Simulation summary

| crystal | space group | case | functional | remark | result |
|---|---|---|---|---|---|
| Cs3RbAu2As2 (cesium rubidium gold arsenide) | Pm | - | r2SCAN+SOC | - | mh* (harmonic average over directions) 1.145 m0 |
| In2AlGa3As4Sb2 | Cm | - | MACE-MPA-0 (machine-learned potential) | - | vL (polycrystal) 3.983 km/s; shear sound speed (polycrystalline) 2.133 km/s; θD^el 234.1 K |
| La2Ru2SiGe | Imma | - | r2SCAN+SOC | - | volume per atom 21.9 Å^3/atom |
| Mg-La-Cd-Ag compound Mg6La4CdAg | Fmm2 | - | HSEsol | - | calculated electronic band gap 0.00 eV |
| Ru-Cu-Al compound RuCuAl2 | R3m | - | OFR2 | - | density of states within about 0.2 eV of the Fermi energy 0.522 states/eV per atom |
| η-AuSn4 | Ccce | +1.6% biaxial strain in the (001) plane, other dimensions held | PBEsol | - | calculated electronic band gap 0.00 eV |
| Mg4IrCu | I422 | at 5 GPa | vdW-DF-cx | - | lowest optical phonon frequency at Γ (imaginary shown as negative) 125.6 cm^-1 |
| Ti2VPd3Ge3 | Amm2 | - | HSE06 | not the ground state; doubtful | E_f -0.64 eV atom⁻¹ |
| Cs2OsZnC6N6 | Fm-3m | - | HSE06 | - | calculated direct gap Eg,dir 5.816 eV; median energy of optical transitions 10.25 eV |
| CuScO2 (copper scandium oxide) | Pna2_1 | - | r2SCAN | - | E_f -2.38 eV atom⁻¹ |
| BaWO3 | Pm-3m | - | HSE06 | - | volume per atom 13.0 Å^3/atom |
| Ta-Nb-Cd-Ag compound Ta5NbCd3Ag | Amm2 | - | PBEsol | - | volume per atom 18.3 Å^3/atom |